Compound  Case  Method  Remark  Mean bond distance around Sr [Å]  Shortest Sr–X bond (X = any bonded atom) [Å]  ECoN(Sr)  Maximum displacement of strontium atoms from their ideal sites [Å]  Mean bond distance around Ti [Å]  Shortest Ti–X bond (X = any bonded atom) [Å]
a (001) superlattice of perovskite SrTiO3 and SrZrO3  1 and 3 cation planes in turn, stress-free, space group Pc  r2SCAN+rVV10  not checked against measurements  2.694  2.488  8.5  0.23  1.918  1.850